Simulation summary

[r2SCAN molecular dynamics] Si(111), with one CH3 on each top Si atom, one impact of a neutral 25 eV Ar atom, incident along the normal, aimed at a point 0.1 Å from the highest Si atom, on a line that passes 0.96 Å from H 2.3 Å above the top and 0.99 Å from H 2.3 Å above the top, slab at 0 K, at the moment of the greatest force on the projectile (remark: one trajectory, not a mean): force on the projectile = 19.6 eV/Å, distance from the projectile to the nearest C atom = 1.73 Å, depth of the projectile (below the host's highest atom, negative above it) = -3.40 Å, kinetic energy of the projectile = 13.17 eV
[DD-PBE0 on HSE06 geometries] cassiterite (SnO2), In_Sn–In_Sn center, charge +1, spin 3/2, about C1 symmetry, nucleus: O with 2 Sn at 2.16 to 2.18 Å and 1 In at 2.30 Å, 3.37 Å from the atom with the most spin (remark: a lower, rearranged state exists; a state with opposed spins is lower; the ground state is unsure): isotropic ¹⁷O hyperfine coupling a = -16.9 MHz, axial ¹⁷O hyperfine coupling b (A∥ = a + 2b) = -43.9 MHz, quadrupole coupling eQVzz/h of ¹⁷O = -13.6 MHz, net spin on the atom (in its Voronoi cell) = 0.900 electrons
[r²SCAN] Si dangling bond (backed by two Si and one Ge) with N in place of the Si near the interface of SiO2 on Si0.75Ge0.25(110) strained to Si, 0.9 Å into the Si0.75Ge0.25 from interface 2 (remark: one site in one model; not checked against measurements): passivation reaction energy (negative if exothermic) exchanging atoms with N2 molecules and Si (Fermi level at mid-gap of Si0.75Ge0.25) = -1.54 eV
[r²SCAN] amorphous indium gallium zinc oxide (In:Ga:Zn = 1:2:1 in atomic ratio) with interstitial chlorine, charge -1, as a chloride ion, with Cl bonded to Zn at 2.31 Å, Zn at 2.78 Å, In at 2.93 Å (remark: a learned potential made the glass; a lower form exists): highest harmonic wavenumber of the defect's atoms, with the host held = 249 cm-1, Bader charge of that Cl = -0.69 e
[DD-PBE0 on HSE06 geometries] w-AlN, Mo_Al center, charge 0, spin 1/2, about Cs symmetry, nucleus: N with 3 Al at 1.87 to 1.89 Å and 1 Mo at 1.98 Å, 1.98 Å from the atom with the most spin, mean of 2 alike (remark: the ground state is unsure): isotropic ¹⁴N hyperfine coupling a = -1.65 MHz, axial ¹⁴N hyperfine coupling b (A∥ = a + 2b) = 2.44 MHz, net spin on the atom (in its Voronoi cell) = 0.055 electrons
[HSE06 on r2SCAN geometries] amorphous InGaZnO4 of low density (4.75 g/cm³), Zn atom (bonded to 3 O; 3.61 Å from the defect) at an O vacancy with one H 4.3 Å away (charge +1; as H on metal; the missing O was bonded to 2 In and 1 Ga; the metals nearest to the vacant site are Ga at 1.9 Å, In at 2.4 Å, In at 2.9 Å, Zn at 3.3 Å and Zn at 4.0 Å) (remark: such values missed their lab check; a learned potential made the glass): quadrupole coupling C_Q of ⁶⁷Zn = 48.9 MHz
[rev-vdW-DF2] clean (110) surface of molybdenum, band of the C-C stretch of CH bonded to two C and Mo (mixed with the C-C stretch of CH bonded to two C and two Mo; bend of CH bonded to two C and two Mo; one mode per cell) at the reacting site after the step RuCp2 → Ru(C5H5)* + C5H5*, 1.1 nm² cell (remark: such values missed their lab check in r2SCAN+rVV10; the product may have lower forms): harmonic wavenumber = 973 cm-1
[r2SCAN+rVV10 on r2SCAN geometries] excess Ir atom in non-crystalline GeO2, charge 0, mean over cells (remark: not checked against measurements; a learned potential made the glass): barrier to migrate 10 Å from its lowest site = 2.44 eV